Computed values

[r²SCAN] HfNb2N (P4/nmm): heat of formation = -0.90 eV per atom